With r2SCAN, we obtain for SrGaSn3 [C2/m] an atomic volume of 28 A^3/atom. With r2SCAN, we obtain for GaIr2Sr2Zn3 [Cm, #8] a calculated band-gap energy of 0.0 eV. With r2SCAN+rVV10, we obtain for ordered W0.75Mo0.25Te0.5Se0.5S [P3m1, #156] a PDOS(E_F) of tungsten 5d orbitals per eV per atom of W of 0.024, a PDOS(E_F) of molybdenum 4d orbitals per eV per atom of Mo of 0.20, a PDOS(E_F) of tellurium 5s orbitals per eV per atom of Te of 0.00, a PDOS(E_F) of tellurium 5p orbitals per eV per atom of Te of 0.20, a PDOS(E_F) of selenium 4p orbitals per eV per atom of Se of 0.00 and a PDOS(E_F) of sulfur 3p orbitals per eV per atom of S of 0.007. Calculations on AlKO8Se2 [P-3, #147] with r2SCAN yield a DOS effective mass m_d* of the conduction band of 0.63 mₑ, a N_c at 300 K of 1.3e+19 per cm³, an energy separation to the next conduction band of 0.94 eV, a hole effective mass m_p* of 3.7 mₑ, a valence-band density-of-states effective mass of 6.1 mₑ and an effective density of states for holes at T = 300 K of 3.8e+20 per cm³. With r2SCAN shifted to the HSE06 gap with spin–orbit coupling, we obtain for Bi2Cl8Hg3S2 [C2/m, #12] an E_onset (direct absorption, α = 1/μm) of 3.44 eV, a calculated absorption onset energy minus bandgap of 0.00 eV, an E_onset (direct absorption, α = 10/μm) of 3.68 eV, an α at 589 nm (direct transitions only) of 0.00 per μm and a maximum theoretical PV efficiency for a 0.5-micrometer-thick absorber (direct absorption only) of 1.5 %. Calculations on ordered Ga0.2Al0.8Sb [Imm2, #44] with r2SCAN+rVV10 yield an incompressibility K of 57.1 GPa. With r2SCAN+U shifted to the HSE06 gap, we obtain for BaCo2(AsO4)2 [P-1] a static refractive index n(0) of 1.82, a clamped-ion dielectric permittivity ε(∞) of 3.30, an index of refraction n for 589 nm light of 1.84, a long-wavelength birefringence of 0.026, a 589 nm birefringence of 0.028 and an Abbe number of 40. Calculations on InPS4 [I-4, #82] with r2SCAN yield an incompressibility of 22 GPa. Calculations on Cl9HgMn2Rb3 [P-3m1, #164] with r2SCAN+U+rVV10 yield a DOS effective mass m_d* of the conduction band of 0.38 mₑ, a N_c at 300 K of 5.9e+18 per cm³, a CB1–CB2 separation within the CBM spin channel of 2.41 eV, a hole effective mass m_p* of 3.3 mₑ, a valence-band density-of-states effective mass of 9.7 mₑ and an effective density of states for holes at T = 300 K of 7.5e+20 per cm³. With r2SCAN, we obtain for Mn2MoGe [I4/mmm] a magnetic moment of 0.0 Bohr magnetons per atom. With HSE06, we obtain for N4NdPmPr2 [P2/m, #10] (remark: 4f levels left out) a calculated band-gap energy of 0.6 eV. Calculations on RbRh3S5 [C2/m, #12] with r2SCAN yield a formation energy from the elements of -0.7 eV per atom. With r2SCAN, we obtain for BiFeOTe2 [P1] a 2p orbital population per O atom (occupied states) of 4.9, a centroid of the occupied O 2p PDOS (E_F = 0) of -4.65 eV, a 5s orbital population per Te atom (occupied states) of 1.9, a centroid of the occupied Te 5s PDOS (E_F = 0) of -11.19 eV, a 5p orbital population per Te atom (occupied states) of 4.4 and a centroid of the occupied Te 5p PDOS (E_F = 0) of -2.70 eV. Calculations on Li5O5Th [C2/m, #12] with r2SCAN yield an average QTAIM atomic volume of Li of 3.5 Å3, an average QTAIM atomic volume of Th of 17.3 Å3 and an average QTAIM atomic volume of O of 19.4 Å3. With r2SCAN, we obtain for C2LaRu2 [Fddd, #70] a formation energy from the elements of -0.2 eV per atom. With r2SCAN+U, we obtain for NaLi2UCl6 [R3] an energy above the ground-state hull of 44 meV atom⁻¹ and a crystal density of 3.38 g/cm3. With r2SCAN, we obtain for InMnS4Sc [Imma, #74] an atomic volume of 22 A^3/atom. With r2SCAN, we obtain for AlAu2BaGa [P4/nmm, #129] an atomic volume of 23 A^3/atom. With r2SCAN, we obtain for Al2Pt9V [P4/mmm, #123] a 3d orbital population per V atom (occupied states) of 3.7, a centroid of the occupied V 3d PDOS (E_F = 0) of -2.37 eV, a 5d orbital population per Pt atom (occupied states) of 8.9, a centroid of the occupied Pt 5d PDOS (E_F = 0) of -3.76 eV, a 3p orbital population per Al atom (occupied states) of 2.1 and a centroid of the occupied Al 3p PDOS (E_F = 0) of -5.12 eV. Calculations on Cu2Pt5Zr [I4/mmm, #139] with r2SCAN yield an incompressibility of 224 GPa. With r2SCAN, we obtain for LaRuZn2 [Pnma] a PDOS(E_F) of lanthanum 5d orbitals per eV per atom of La of 0.66, a PDOS(E_F) of lanthanum 4f orbitals per eV per atom of La of 0.10, a PDOS(E_F) of ruthenium 4d orbitals per eV per atom of Ru of 0.87 and a PDOS(E_F) of zinc 3d orbitals per eV per atom of Zn of 0.019. With r2SCAN, we obtain for O3PuSr [Imma, #74] a VB1–VB2 splitting in the spin channel of the VBM of 0.17 eV. Calculations on F30SeSr7Y6 [R-3, #148] with r2SCAN yield an electron effective mass m* of 23.00 mₑ. Calculations on PtRuU4 [P1, #1] with r2SCAN yield a distance between nearest uranium atoms of 2.56 Å, a U–Ru nearest-neighbor distance of 2.70 Å and a Ru–Pt nearest-neighbor distance of 2.81 Å. Calculations on CoO6RbTe [P312, #149] with r2SCAN+U yield a calculated band-gap energy of 1.0 eV. With r2SCAN, we obtain for PtY4Zn [F-43m, #216] (remark: metallic, and in good metals electrons carry most of the heat) a ratio of bulk modulus to shear modulus of 2.26, a speed of longitudinal sound waves of 3.87 km/s, a transverse sound velocity of 2.04 km/s, a Debye velocity of 2.28 km/s, a Debye temperature (Θ_D) of 230 K and a lower limit of lattice thermal conductivity of 0.51 W/m·K. Calculations on Au9Pt3Sr [C2/m, #12] with r2SCAN yield a L* value of 79, a redness (a*) of 0.00, a CIELAB yellow-blue coordinate b* of 3 and a CIELAB chroma C* of 3. With r2SCAN+rVV10, we obtain for Cl2PY2 [P-3m1, #164] a magnitude of the Cl quadrupole coupling constant of 2.50 MHz and a highest NQR transition frequency for Cl of 1.25 MHz. Calculations on Rb2AlPu3O12 [C2/m] with r2SCAN+U yield an absolute local spin moment on O including SOC of 0.09 Bohr magnetons. Calculations on Zr3N2 [P-3m1] with HSE06 yield a calculated band-gap energy of 0.0 eV. With r2SCAN, we obtain for ordered Sr0.75Ca0.25TiO3 [C2, #5] an effective electron mass m*_e (∥ [10−1]) of 0.55 mₑ, an effective electron mass m*_e (∥ [101]) of 1.2 mₑ and a b-axis electron effective mass of 1.2 mₑ. Calculations on La3Pd4Sn4 [Immm] with r2SCAN yield an unscreened Drude plasma energy of 2.89 eV, a lowest unscreened intraband plasma energy over electric-field directions of 2.60 eV, a lowest plasmon frequency of 12.49 eV, a LSPR quality factor −ε′/ε″ (λ = 633 nm) of 0.01, an opaque-surface solar absorptance α_sol of 45 % and a luminous transmittance of a 10 nm thick film of 26 %.